First-principles data

an Al vacancy near the interface of Al0.25Ga0.75N strained in-plane to the GaN(0001) lattice (6.1 Å inside Al0.25Ga0.75N, measured from interface 2 with the N-polar (000-1) face of GaN, bonded to 4 N) was studied in HISS (remark: one site in one model; the defect moves or rebonds away from this site; the same calculation in HSE06 missed its lab check), where its energy of the +4/+3 transition level relative to the valence-band edge of GaN equals 0.38 eV and its energy of the +3/0 transition level relative to the valence-band edge of GaN equals 1.08 eV.
an O vacancy decorated with 2 H atoms in the interfacial region of SiO2 on GaN(1-100) (0.7 Å into the a-SiO2 from interface 1) was studied in r2SCAN (remark: one site in one model; a metastable level in HSE06; the passivant doesn't stay bonded at the defect; the same calculation in HSE06 missed its lab check), where its energy of the +4/+3 transition level relative to the valence-band edge of GaN equals 0.80 eV.
Within HISS, H_i near the Si3N4/GaN(1-100) interface (0.0 Å from interface 2 on the GaN side, binds 1 N when charged +1 and 1 Si when charged -1) (remark: one site in one model; a metastable level in HSE06; the defect moves or rebonds away from this site; the H stays a proton, with its electrons on the stack's own atoms; its depth differs with its charge; the same calculation in HSE06 missed its lab check) is found to have an energy of the 0/-1 transition level relative to the valence-band edge of GaN of 3.45 eV.
Within HSE06, O_i near the HfO2/GaN(0001) interface (3.5 Å into amorphous HfO2 from interface 1 (Ga face, (0001), of GaN against HfO2), bonded to 3 Hf + 1 O at charge 0 and to 4 Hf at charge -2) (remark: one site in one model; includes a wider rearrangement of the stack; not converged with the cell's size; this method missed its lab check) is found to have an energy of the 0/-2 transition level relative to the valence-band edge of GaN of 0.68 eV, an E_CBM(GaN) − ε(0/-2) of 2.53 eV, an E(0/-2) − EV, with EV of amorphous HfO2 of 1.56 eV and a (0/-2) charge transition level below the CBM of amorphous HfO2 of 4.00 eV.
Within TASK, a nitrogen dangling bond with three Ga neighbours plus an added F atom, near the interface of an Al2SiO5 on GaN(0001) stack (1.2 Å deep in GaN, interface 2, N-face (000-1) GaN/Al2SiO5) (remark: one site in one model; one charge is only metastable; a lower structure may be missing; the carrier is trapped on other atoms nearby; the same calculation in HSE06 missed its lab check) is found to have an energy of the +2/+1 transition level relative to the valence-band edge of GaN of -0.96 eV.
Within HSE06, substitutional C on the Ga site near the interface of Al2O3 on GaN(0001) (1.3 Å deep in GaN, interface 1, Ga-face (0001) GaN/Al2O3) (remark: one site in one model; one charge is only metastable; includes a wider rearrangement of the stack; this method missed its lab check) is found to have an energy of the 0/-3 transition level relative to the valence-band edge of GaN of 3.33 eV and an energy of the -1/-2 transition level relative to the valence-band edge of GaN of 3.50 eV.
a near-interface H interstitial at coherently strained Al0.5Ga0.5N on GaN(0001) (distance 6.3 Å into the Al0.5Ga0.5N from interface 1, Ga-face GaN(0001) against Al0.5Ga0.5N, bonding: 1 Ga + 1 N at q = +1, 1 Al + 2 Ga at q = -1) was studied in HISS (remark: one site in one model; a metastable level in HSE06; the H stays a proton, with its electrons on the stack's own atoms; its depth differs with its charge; the same calculation in HSE06 missed its lab check), where its energy of the 0/-1 transition level relative to the valence-band edge of GaN equals 2.49 eV.